Calculated properties

Calculations on Lu2Y2GaN5 (R-3m) with SevenNet-l3i5 (machine-learned potential) (remark: without LO-TO splitting) yield a highest Γ-point phonon frequency of 601 cm⁻¹.
With LDA, we obtain for 3R-MoSe2 (+0.5% uniaxial strain parallel to [1-100]) a mean atomic volume of 19.7 Å^3/atom.